DFT results

Within DD-PBE0 on HSE06 geometries, a sulfur-for-nitrogen substitution adjacent to an aluminum vacancy (S_N–V_Al) in wurtzite aluminium nitride (charge +1, spin 3/2, about Cs symmetry, nucleus: Al with 4 N at 1.88 to 1.89 Å, 1.88 Å from the atom with the most spin, mean of 2 alike, the higher in isotropic coupling's size of 2 such) (remark: the ground state is unsure; the isotropic part lacks core polarization) is found to have a ²⁷Al isotropic hyperfine coupling constant of -9.69 MHz and a ²⁷Al dipolar hyperfine coupling b (A∥ = a_iso + 2b) of 0.33 MHz.